Simulation summary

clean (110) facet of W, reaction Hf(NMe2)4 → C8H23HfN4* + H* (by C-H scission; Hf(NMe2)4 = tetrakis(dimethylamido)hafnium) at a full inhibitor layer of trichloro(propyl)silane (bound by Si(nPr)Cl3 → SiC3H7* + 3 Cl*; 1.3 per nm²), supercell area of 1.48 nm² by rev-vdW-DF2//r²SCAN+rVV10 (remark: not checked against measurements; the inhibitors move aside, over an unknown barrier) => TS energy relative to separated reactants -0.30 eV, activation energy from the adsorbed state 0.86 eV, transition-state energy difference between the inhibited and uninhibited surfaces (inhibited − uninhibited, each at its best site) 2.74 eV, reaction energy from the separated reactants to the adsorbed products -0.74 eV
amorphous SiO2 with 4.1 OH per nm², reaction O-H* + Ru(EtCp)2 → O-Ru(EtCp)* + EtCpH (Ru(EtCp)2 = bis(ethylcyclopentadienyl)ruthenium) at a full inhibitor layer of hexamethyldisilazane (bound by SiMe3(NHSiMe3) + H* → SiC3H9* + SiC3H11N; 2.8 per nm²), less one molecule per cell,, 1.45 nm² cell by HSE06-D3(BJ)//r²SCAN+rVV10 (remark: not checked against measurements; one patch of a glass that a learned potential made; the slab has a lower form) => TS energy relative to separated reactants 1.75 eV, activation energy from the adsorbed state 2.58 eV, reaction energy from the separated reactants to the adsorbed products 1.01 eV, ΔE, separated reactants → separated products 2.05 eV
clean (0001) facet of Ru, reaction Ti(NMe2)4 → C8H23N4Ti* + H* (by C-H scission; Ti(NMe2)4 = tetrakis(dimethylamido)titanium) at a full inhibitor layer of butanethiol (bound by BuSH → C4H9S* + ½ H2; 5.7 per nm²), less one molecule per cell,, supercell area of 1.57 nm² by optB88-vdW//r²SCAN+rVV10 (remark: not checked against measurements; an unconfirmed saddle) => TS energy relative to separated reactants 1.38 eV, activation energy from the adsorbed state 2.24 eV, transition-state energy difference between the inhibited and uninhibited surfaces (inhibited − uninhibited, each at its best site) 3.91 eV
amorphous Si3N4 with 4.3 NH2 and 4.3 NH per nm², reaction RuCpEt(CO)2 → RuC9H10O2* (in which the surface's Si-N bond parts; RuCpEt(CO)2 = dicarbonyl(cyclopentadienyl)(ethyl)ruthenium) at a full inhibitor layer of acetylacetone (enol) (bound by Hacac + NH2* → C5H7O2* + NH3; 3.4 per nm²), less one molecule per cell,, 1.16 nm² cell by ωB97M-V//r²SCAN+rVV10 (remark: not checked against measurements; its edge-sharing tetrahedra may be unusually reactive; one patch of a glass that a learned potential made; the slab has a lower form) => TS energy relative to separated reactants 1.32 eV, activation energy from the adsorbed state 2.25 eV, transition-state energy difference between the inhibited and uninhibited surfaces (inhibited − uninhibited, each at its best site) 0.88 eV, reaction energy from the separated reactants to the adsorbed products 0.64 eV
amorphous Al2O3 film surface with an areal OH density of 7.2/nm², reaction O-H* + Mo(NMe2)4 → O-Mo(NMe2)3* + HNMe2 (Mo(NMe2)4 = tetrakis(dimethylamido)molybdenum) at a full inhibitor layer of acetylacetone (enol) (bound by Hacac + OH* → C5H7O2* + H2O; 3.6 per nm²), less one molecule per cell,, supercell area of 1.11 nm² by HSE06-D3(BJ)//r²SCAN+rVV10 (remark: not checked against measurements; one patch of a glass that a learned potential made; the slab has a lower form) => TS energy relative to separated reactants 1.38 eV, activation energy from the adsorbed state 2.17 eV, transition-state energy difference between the inhibited and uninhibited surfaces (inhibited − uninhibited, each at its best site) 2.40 eV, reaction energy from the separated reactants to the adsorbed products 0.81 eV, ΔE, separated reactants → separated products 1.30 eV
bare Cu(111), reaction [C4H9S]* + AlCl3 → Cl* + [C4H9S]AlCl2 at a full inhibitor layer of butanethiol (bound by BuSH → C4H9S* + ½ H2; 6.1 per nm²), 1.48 nm² cell by optB88-vdW//r²SCAN+rVV10 (remark: not checked against measurements) => TS energy relative to separated reactants 1.65 eV, activation energy from the adsorbed state 2.17 eV, reaction energy from the separated reactants to the adsorbed products 1.57 eV, ΔE, separated reactants → separated products 1.11 eV